DFT results

cementite-type PPd3, structure optimized with r2SCAN, axes chosen so that b > a > c
functional: r²SCAN + spin-orbit coupling
average carrier speed at the Fermi level: 5.00 ×10⁵ m/s

Ta2Te3 (space group C2/m, #12), r2SCAN-optimized geometry with lattice parameters b < c < a
functional: r²SCAN + spin-orbit coupling
remark: without dispersion, so weakly bound layers or chains may lie too far apart
average carrier speed at the Fermi level: 2.52 ×10⁵ m/s

H5Li4Rh (space group I4/mmm, #139), at the r2SCAN equilibrium geometry
functional: GGA-PBEsol
average carrier speed at the Fermi level: 6.40 ×10⁵ m/s

alpha-Al2BaGe2, r2SCAN cell and atomic positions, with c > a > b
functional: HSE
remark: its Fermi surface is small, so slight doping could change this greatly
average carrier speed at the Fermi level: 3.36 ×10⁵ m/s

B2La3N4 (space group Immm, #71), crystal structure from r²SCAN, cell edges a, b, c in order of increasing length
functional: r²SCAN + spin-orbit coupling
average carrier speed at the Fermi level: 5.53 ×10⁵ m/s

ThCr2Si2-type Pd2Sb2Sr (space group I4/mmm, #139), at the r2SCAN equilibrium geometry
functional: LAK
average carrier speed at the Fermi level: 8.41 ×10⁵ m/s

SrIrIn4 (space group Pmma), r2SCAN structure, axes b < c < a
functional: LAK
average carrier speed at the Fermi level: 7.36 ×10⁵ m/s

cubic perovskite AuCl3Cs, at the r2SCAN equilibrium geometry
functional: r²SCAN + spin-orbit coupling
remark: without dispersion, so weakly bound layers or chains may lie too far apart
average carrier speed at the Fermi level: 8.74 ×10⁵ m/s

Sr4Bi3 (space group I-43d), r2SCAN structure
functional: LAK
remark: without dispersion, so weakly bound layers or chains may lie too far apart
average carrier speed at the Fermi level: 2.53 ×10⁵ m/s

tetragonal molybdenum monoboride, at the r2SCAN equilibrium geometry
functional: HSE
average carrier speed at the Fermi level: 7.46 ×10⁵ m/s

Li2CuSn2 (space group I41/amd), r2SCAN structure
functional: GGA-PBEsol
average carrier speed at the Fermi level: 8.60 ×10⁵ m/s

Sb3ZnZr5 (space group P63/mcm, #193), at the r2SCAN equilibrium geometry
functional: HSE
average carrier speed at the Fermi level: 4.33 ×10⁵ m/s